DFT results

Task: estimate the MACE-MPA-0 (machine-learned potential) result for KNaTa2O6 (space group Fm-3m) (-1.5% biaxial strain in the (001) plane).
Answer: ΔE vs. the undeformed cell 8.311 meV/atom and mean in-plane stress (negative in compression) -7.146 GPa

Task: estimate the PET-OMat-S (machine-learned potential) result for FeRuTiGe (space group F-43m, #216) (+1.5% uniaxial strain along [001]).
Answer: ΔE vs. the undeformed cell 2.656 meV/atom and applied uniaxial stress (σ > 0 for tension) 4.262 GPa

Q: What does r²SCAN give for PdCoGe4 (space group R-3m, #166) (-3% biaxial strain in the (0001) plane) (remark: doubtful)?
A: The ΔE vs. the undeformed cell is 3.467 meV/atom.

Task: estimate the PET-OMat-S (machine-learned potential) result for NiPdCaP2 (space group I-4m2, #119) (+1.2% uniaxial strain along [001]).
Answer: ΔE vs. the undeformed cell 1.022 meV/atom and applied uniaxial stress (σ > 0 for tension) 1.695 GPa

Q: What does r²SCAN give for SnCdPb3S5 (space group R3m, #160) (+0.5% uniaxial strain along [0001])?
A: The ΔE vs. the undeformed cell is 0.117 meV/atom and the applied uniaxial stress (σ > 0 for tension) is 0.303 GPa.

Q: What does AM05 give for α-GeTe (space group R3m) (+2.25% shear strain between [0001] and [1-100])?
A: The ΔE vs. the undeformed cell is 1.515 meV/atom and the shearing stress (τ) is 0.826 GPa.

Q: What does PET-OMat-S (machine-learned potential) give for CrTaC (space group P3m1, #156) (+1.5% biaxial strain in the (11-20) plane, other dimensions held)?
A: The ΔE vs. the undeformed cell is 9.096 meV/atom and the mean in-plane stress (negative in compression) is 7.592 GPa.

Task: estimate the GGA-PBEsol result for Al3PAs2 (space group P6_3mc, #186) (-3% uniaxial strain along [1-100], other dimensions held).
Answer: ΔE vs. the undeformed cell 8.796 meV/atom and applied uniaxial stress (σ > 0 for tension) -4.236 GPa